Computed values

LDA predicts that La₃Fe₂B₂N₃(100) (I4/mmm) (film 5.5 angstroms in thickness) has an electronic density of states near the Fermi level (within about 0.2 eV) of 0.525 states/eV per atom, an electron spin polarization in an energy window around E_F of -26.08 % and a highest spin moment of any atom of 2.683 μ_B.
GGA-PBEsol gives CaY₃Zr₂N₆(100) (C2/m) (film 7.1 angstroms in thickness) an electronic density of states near the Fermi level (within about 0.2 eV) of 0.165 states/eV per atom.
BEEF-vdW gives the (001) surface of TiTaSb (I4/mmm) (21.4 Å film) an electronic density of states near the Fermi level (within about 0.2 eV) of 0.781 states/eV per atom.
HSE06 predicts that MnNi₂Zn(110) (Fm-3m) (film 8.0 angstroms in thickness) has an electronic density of states near the Fermi level (within about 0.2 eV) of 0.271 states/eV per atom and a highest spin moment of any atom of 4.247 μ_B.
HISS gives Nb₈Ni(100) (I4/mmm) (film 9.6 angstroms in thickness) an electronic density of states near the Fermi level (within about 0.2 eV) of 0.751 states/eV per atom.
PBEsol+D3 gives Cu₂Sb₂S₅ (C2/m) an electronic density of states near the Fermi level (within about 0.2 eV) of 0.572 states/eV per atom.
HSE06 gives SrPtGa₃(100) (Cmcm) (film 12.6 angstroms in thickness) (remark: doubtful) an electronic density of states near the Fermi level (within about 0.2 eV) of 0.312 states/eV per atom.
SOGGA gives La₄Pd₂Sn₅(110) (C2/m) (film 8.6 angstroms in thickness) an electronic density of states near the Fermi level (within about 0.2 eV) of 0.701 states/eV per atom.
WC predicts that La₂NiAgZn(001) (P2₁/m) (film 13.8 angstroms in thickness) has an electronic density of states near the Fermi level (within about 0.2 eV) of 0.787 states/eV per atom.
HSE06 gives a sheet of CoPtSe₄ (P2/m) (layer count 1) an electronic density of states near the Fermi level (within about 0.2 eV) of 0.305 states/eV per atom.
r2SCAN+SOC gives TiSe(11-20) (P-6m2) (film 10.1 angstroms in thickness) an electronic density of states near the Fermi level (within about 0.2 eV) of 0.515 states/eV per atom.
BEEF-vdW gives Cu₈In (I4/mmm) an electronic density of states near the Fermi level (within about 0.2 eV) of 0.306 states/eV per atom.
r²SCAN predicts that Ca₂PtAs₂(001) (C2/m) (film 9.6 angstroms in thickness) has an electronic density of states near the Fermi level (within about 0.2 eV) of 0.520 states/eV per atom.
HSEsol gives CaAg₂In (Fm-3m) an electronic density of states near the Fermi level (within about 0.2 eV) of 0.364 states/eV per atom and a mean Fermi speed of 9.329 10⁵ m/s.
GGA-PBEsol predicts that the (100) surface of Ti2NiZn5 (I4/mmm) (7.7 Å film) has an electronic density of states near the Fermi level (within about 0.2 eV) of 0.743 states/eV per atom, an electron spin polarization in an energy window around E_F of -2.67 % and a highest spin moment of any atom of 0.894 μ_B.
r²SCAN predicts that the (100) surface of LaRhAsO (P4/nmm) (6.1 Å film) has an electronic density of states near the Fermi level (within about 0.2 eV) of 0.430 states/eV per atom.